{"compound": "α-cristobalite SiO2(101) with 4.9 single silanols per nm²", "system": "band of the bend of NH bonded to Mo and N (mixed with the rock of NH2 bonded to N; the higher in wavenumber of 2 such; one mode per cell) at the reacting site after the step O-MoCl4* + N2H4 → O-MoCl3(NHNH2)* + HCl (earlier: MoCl5 binds at O-H and loses Cl as HCl), 1.6 nm² cell", "method": "rev-vdW-DF2", "remark": "such values missed their lab check in r2SCAN+rVV10; the product may have lower forms", "harmonic wavenumber [cm⁻¹]": 1445}